First-principles data

simple cubic BaBiO3, pressure: 2 GPa | PET-OMAD-S (machine-learned potential) | bulk modulus: 122 GPa [measured: BaBiO3 (C2/m): bulk modulus = 157 GPa (high-pressure X-ray diffraction)]
Cu3Pt2Ni (P3m1, #156) | DFT-HSE06 | computed band gap: 0.00 eV
KYNb2O6 (I-42m, #121) | SevenNet-l3i5 (machine-learned potential) | lowest optical phonon at the zone centre (negative if imaginary): -144.2 cm⁻¹
Ag5Al3 (C2/m, #12) | HISS | computed band gap: 0.00 eV
ScSb3Se4TeS (Pm, #6), pressure: 3 GPa | MACE-MPA-0+D3(BJ) (machine-learned potential) | volume: 24.5 Å³/atom
MgSn2Cl6 (C2/m, #12) | DFT-HSE06 | computed band gap: 3.87 eV
PbZrO3 (R-3) | evGW0@r²SCAN | computed band gap: 4.25 eV
Cs2Rb2TeSe (Imma) | DFT-r2SCAN | electron effective mass: 0.33 m_e